DFT results

TPSS gives cubic IrMoTaTi [F-43m] a calculated energy band gap of 0.00 eV.
HSE06 gives trigonal TiKCsF6 [P312] (using the CsKZrF6 cell parameters) a calculated energy band gap of 7.20 eV.
LDA gives KCuSe [P-6m2] a calculated energy band gap of 0.00 eV.
evGW0@r²SCAN gives Cs2KCuF6 [Fm-3m] (-0.8% biaxial strain in the (111) plane) a calculated energy band gap of 6.38 eV.
HSE06+D3(BJ) gives V2MoTe6 [C2/m] a calculated energy band gap of 0.00 eV.
vdW-DF-cx gives Zr6GaAl [P-6m2] a calculated energy band gap of 0.00 eV.
DD-PBE0 gives GaO [Immm] (+3% biaxial strain in the (001) plane) a calculated energy band gap of 2.92 eV.
SCAN0 gives tetragonal LiNaTeO4 [I-4] a calculated energy band gap of 5.95 eV.
LDA predicts that rhombohedral TlAsF6 [R-3] ((11-20)-plane biaxial strain: -1.5%) has a calculated energy band gap of 4.65 eV.
HSE06 gives monoclinic Pb5SrTe6 [C2/m] (under 1.5 GPa) a calculated energy band gap of 1.49 eV.
HSE06 predicts that rhombohedral Pb2Ge2STe3 [R3m] has a calculated energy band gap of 1.03 eV.
HSE06 gives monoclinic AlCa2GeP [P2_1/m] a calculated energy band gap of 0.44 eV.
MS-B86bl predicts that trigonal GaInSSe [P3m1] has a calculated energy band gap of 0.88 eV.
M06-HF gives tetragonal CdAs2 [I4_122] (uniaxial strain ∥ [110]: -0.8%) a calculated energy band gap of 5.36 eV. As measured, unstrained CdAs2 (I4122) has a band gap of 1.0 eV (approximate value, crystalline).
HSE06 gives hexagonal Ga2S3 [P61] (-1% biaxial strain in the (11-20) plane) a calculated energy band gap of 3.01 eV. Experiment gives unstrained Ga2S3 (Cc) a band gap of 3.4 eV.
HSE06 gives orthorhombic Cu2La3 [Fmmm] a calculated energy band gap of 0.00 eV.
PBEsol gives zeta-Ti4N3 a calculated energy band gap of 0.00 eV.
r²SCAN gives cubic PbNaSb [F-43m] a calculated energy band gap of 0.00 eV.
r²SCAN-L predicts that Ba4SSe3 [Cmmm] (+2.4% biaxial strain in the (100) plane, other dimensions held) has a calculated energy band gap of 2.29 eV.
HSE06 gives hexagonal AgSrP [P-6m2] (using the SrPdP cell parameters) a calculated energy band gap of 0.00 eV.
evGW0@PBEsol gives InGa3O6 [Cm] a calculated energy band gap of 3.87 eV. As measured, (In0.25Ga0.75)2O3 (alloy) has a band gap of 4.55 eV (film).
PBEsol predicts that tetragonal GaTaSc [P4/nmm] has a calculated energy band gap of 0.00 eV.
PBEsol+U gives monoclinic V2SrO6 [C2/m] a calculated energy band gap of 3.14 eV.
r²SCAN+SOC predicts that tetragonal PtV3GeSi3 [P4mm] has a calculated energy band gap of 0.00 eV.